DFT results

Crystal  Symmetry  System  Functional  Remark  Result
ordered Ga0.75Al0.25P  P-43m  silver replacing aluminum, ordered alloy  DD-RSH-CAM  less sure for a partly filled d or f shell  acceptor level (-/0) above E_v 0.58 eV; acceptor level (-/0) below E_c 1.79 eV; double acceptor level (2-/-) above E_v 0.98 eV; double acceptor level (2-/-) below E_c 1.39 eV
anatase TiO2  I41/amd  Cr on Ti's site, charge 0, spin 1, about C2v symmetry, nucleus: Cr with 6 O at 1.77 to 2.06 Å, part of the defect and with the most spin  HSE06  not checked against measurements  ⁵³Cr quadrupolar coupling constant C_Q 26.9 MHz; EFG asymmetry parameter η 0.19
fluorinated monoclinic ZrO2(-111), with 18.0 F per nm²  -  ligand transfer F* + AlCl(CH3)2 → Cl* + AlF(CH3)2, which hands Cl to a top Zr atom (originally bonded to 5 F and 3 O; already with 1 Cl in place of as many F), 1.33 nm² cell  RPBE//r2SCAN+rVV10  not checked against measurements; the ligand ends on another atom; the starting surface has a lower form; the surface is metastable, as it has a lower form  ΔE_r from isolated reactants to desorbed products 0.20 eV; E_des of the gaseous product -0.43 eV
HfO2(-111) (monoclinic, clean surface)  -  surface O atom (bonded to 2 Hf, and to Si of the adsorbate; level with the adsorbate-free surface's top heavy atom) beside intact adsorbed SiF4, adsorption density 0.76 nm⁻²  r2SCAN+rVV10  at best metastable, as a reacted form is lower  distance from O to its nearest bonded Hf neighbour 2.10 Å; d_max(O–Hf) 2.24 Å; distance from surface O to the bonded Si atom of the adsorbate 1.64 Å
Si-rich a-SiN:H with 13 at.% H (Si52N56H16 model)  -  reaction Si-N + HBr → Si-Br + H-N of one molecule with one Si-N bond, at one 1.74 Å bond picked for a low transition state and for a low product, with the attacked Si bonded to 2 N and 2 Si, and the leaving N to 1 H and 2 Si at angles of 113° and 138° to the bond  PBE0-D3(BJ) on r2SCAN+rVV10 geometries  not checked against measurements; the glass is a bond-switching model  initial-state energy (molecule next to the bond) referenced to the free gas and the bare glass -0.42 eV
CHCCCH on Rh(100)  -  -  RPBE//rev-vdW-DF2  the same calculation in rev-vdW-DF2 missed its lab check on binding energies  G_ads (harmonic), 10 Pa, 200 °C -2.38 eV; G_ads (harmonic), 10 Pa, 300 °C -2.09 eV; G_ads (harmonic), 10 Pa, 400 °C -1.81 eV
N_O with added H near the a-Al2O3/a-InGa3Zn2O8 interface  -  0.2 angstroms inside the InGa3Zn2O8 (amorphous) from interface 1  r²SCAN  one site in one model; not checked against measurements  dissociation energy for release of a free H atom, defect charge q = 0 in both initial and final states 4.53 eV; energy gain on capture of a free H atom (positive if bound), Fermi level at the a-InGa3Zn2O8 conduction band minimum 4.41 eV
Si–O bond cleavage in SiF3-OSi(OH)3 (a cluster model of SiO2) by HF2⁻ in aqueous solution  -  extra explicit waters: 2, etchant: 1 M, mechanism: associative  ωB97M-V/SMD//B3LYP-D4  this method missed its lab check  ΔE_elec of the reactant complex vs. separated reactants -53.9 kJ mol⁻¹; relative electronic energy of the first intermediate (adduct, separated reactants = 0) -101.4 kJ mol⁻¹; ΔE_el of the second saddle point vs. separated reactants, Si-F forms and H transfer -78.9 kJ mol⁻¹; electronic energy of the addition intermediate Int2 relative to the separated-reactant asymptote -109.0 kJ mol⁻¹; relative electronic energy of TS3 (H transfer, separated reactants set to zero) -113.1 kJ mol⁻¹; E_el(INT3, adduct) − E_el(separated reactants) -122.5 kJ mol⁻¹
α-Al2O3 (0001) (hydroxylated, bridging OH: 15.3 nm⁻²)  -  Al atom (in AlHO; bonded to O, and to 3 O of the surface) of the adsorbed product of the step (O)2AlCl* + H2O → (O)2Al(OH)* + HCl (earlier: AlCl3 monomer binds at O-H and loses Cl as HCl, then the grafted group loses Cl as HCl to another O-H), adsorption density 0.73 nm⁻²  PBEsol ΔSCF on r2SCAN+rVV10 geometries  not checked against measurements; the product may have lower forms  Al 2p3/2 core-level shift with respect to Al bound to 3 Cl atoms in gaseous AlCl3 -5.07 eV
the reaction W(CH3)6(g) + (CH3)2NNH2(g) → W(s) + CH3NCH2(g) + HCN(g) + 5 CH4(g)  -  -  optB88-vdW//rev-vdW-DF2  this method missed its lab check, putting depositions too far uphill  ZPE-uncorrected reaction energy (electronic energies only) -4.23 eV; Gibbs free energy of reaction at 200 °C and 1 bar partial pressure of each gas -7.73 eV; Gibbs free energy of reaction at 300 °C and 1 bar partial pressure of each gas -8.40 eV; Gibbs free energy of reaction at 400 °C and 1 bar partial pressure of each gas -9.06 eV
Q³ α-cristobalite SiO2(101) surface (4.9 SiOH nm⁻²)  -  band of the Si-O stretch of O bonded to Hf and Si (mixed with the Hf-O stretch of O bonded to Hf and Si; one mode per cell) at the reacting site before the step O-Hf(C5H5)(NMe2)2* → O-HfH(C5H5)(NMe2)* + MeN=CH2 (earlier: HfCp(NMe2)3 binds at O-H and loses NMe2 as HNMe2), 1.6 nm² per periodic cell  rev-vdW-DF2  -  average interatomic distance in the bonds that stretch 1.611 Å
amorphous In-Ga-Zn oxide (In:Ga:Zn = 3:1:2)  -  In atom (with a share of the trapped electrons; neighbours O at 2.23, 2.25, 2.28 and 2.30 Å; nearest metal Zn at 3.10 Å; 1.66 Å from the defect) at an O vacancy with one H 3.3 Å away (charge -1; as H on metal; the missing O was bonded to 3 In and 1 Zn; the metals nearest to the vacant site are In at 1.7 Å, In at 2.1 Å, In at 2.5 Å, In at 2.7 Å and Zn at 3.7 Å)  HSE06 ΔSCF on r2SCAN geometries  not checked against measurements; a learned potential made the glass; it may ionize in a larger cell; metals trap two of the electrons, and in HSE06 such forms are almost never as stable as charge +1; without the cell's charged background, about 0.2 eV higher per unit of positive charge  XPS chemical shift ΔE_b of the In 3d level relative to its mean in the defect-free film -0.53 eV